DFT-PBEsol gives Ti4MnIr [P4/mmm] a DOS near EF (about ±0.2 eV) of 1.239 states/eV per atom, a DOS spin polarization near EF of -6.97 % and a max. atomic spin moment ms of 0.164 μB.
DFT-HSE06 predicts that the (010) CsKPt2O4 surface [Amm2] (film 10.2 angstroms in thickness) has a work function φ of 3.72 eV.
DFT-PBEsol gives Cr3Ru [P4/mmm] a C12 of 161.9 GPa, a C13 of 192.4 GPa, a C33 of 431.4 GPa, a C44 of 122.0 GPa, a max. atomic spin moment ms of 0.601 μB and a Poisson's ratio (Voigt–Reuss–Hill average) of 0.299.
MS1 predicts that Ca2LaInSe2S2 [P2/m] (remark: doubtful: the gap is so narrow that the bands may be inverted) has a hole eff. mass (directional harmonic avg.) of 0.480 m_0.
DFT-r2SCAN gives the (010) surface of Cr5Al [Cmmm] (12.1 Å film) (remark: doubtful) a DOS near EF (about ±0.2 eV) of 0.534 states/eV per atom, a DOS spin polarization near EF of 13.58 % and a max. atomic spin moment ms of 3.505 μB.
HSE03 predicts that the (110) surface of Sc2RuSn [P4/mmm] (6.8 Å film) (remark: doubtful: it includes the strain energy of another functional's geometry) has a γ_surf of 1.45 J/m2.
DFT-PBEsol predicts that SnGe [C2/m] (remark: doubtful) has a mean Fermi velocity ⟨vF⟩ of 8.778 10⁵ m/s.
mBEEF gives the (100) Au5BiS4 surface [P-1] (film 12.1 angstroms in thickness) (remark: doubtful: it includes the strain energy of another functional's geometry) a γ_surf of 0.16 J/m2.